CaAg2SiSe2S2 in C2 by TM → energy of mixing ΔE_mix (reference states: CaAg2SiSe4 and CaAg2SiS4, both in space group I222) 2.843 meV per atom
CaAg2SiSe3S in P1 by LDA (remark: doubtful: it relaxed to a cell whose proportions differ from the given one's by over 8%) → energy of mixing ΔE_mix (reference states: CaAg2SiSe4 and CaAg2SiS4, both in space group I222) 1.484 meV per atom
CaAg2SiSeS3 in P1 by LDA (remark: doubtful: it relaxed to a cell whose proportions differ from the given one's by over 8%) → energy of mixing ΔE_mix (reference states: CaAg2SiSe4 and CaAg2SiS4, both in space group I222) 3.353 meV per atom